DFT results

r2SCAN + spin-orbit coupling predicts that holes in NaCl-type SnS (remark: The undoped crystal's own electrons and holes change the coefficient by 10 μV/K or more up to 10¹⁹ per cm³ at 300 K, up to 10²⁰ at 600 K and up to 10²⁰ at 900 K, and the second set's often at heavier doping and lower temperature too. Those values, of which some even have their sign reversed, hang on the gap, and on giving electrons and holes the same relaxation time. r2SCAN usually makes a gap too narrow. HSE06 gives these bands a gap of 0.15 eV) has a Seebeck coefficient at 300 K (doping 1e+18 per cm³) of 56 μV/K, a Seebeck coefficient at 300 K (doping 1e+19 per cm³) of 234 μV/K, a Seebeck coefficient at 300 K (doping 1e+20 per cm³) of 82 μV/K and a Seebeck coefficient at 300 K (doping 1e+21 per cm³) of 36 μV/K.
HSE06 + spin-orbit coupling predicts that holes in rock-salt PbTe (Fm-3m) has a Seebeck coefficient at 300 K (doping 1e+18 per cm³) of 293 μV/K, a Seebeck coefficient at 300 K (doping 1e+19 per cm³) of 147 μV/K, a Seebeck coefficient at 300 K (doping 1e+20 per cm³) of 133 μV/K and a Seebeck coefficient at 300 K (doping 1e+21 per cm³) of 49 μV/K.
HSE06 + spin-orbit coupling gives holes in KBPO4F (Cc) (remark: The holes are so heavy that they may hop rather than move in bands, which the calculation assumes) a Seebeck coefficient at 300 K (doping 1e+18 per cm³) of 821 μV/K, a Seebeck coefficient at 300 K (doping 1e+19 per cm³) of 623 μV/K, a Seebeck coefficient at 300 K (doping 1e+20 per cm³) of 424 μV/K and a Seebeck coefficient at 300 K (doping 1e+21 per cm³) of 224 μV/K.
HSE06 + spin-orbit coupling predicts that holes in Sb2Se3 (C2/m) has a Seebeck coefficient at 300 K (doping 1e+18 per cm³) of 467 μV/K, a Seebeck coefficient at 300 K (doping 1e+19 per cm³) of 278 μV/K, a Seebeck coefficient at 300 K (doping 1e+20 per cm³) of 137 μV/K and a Seebeck coefficient at 300 K (doping 1e+21 per cm³) of 57 μV/K.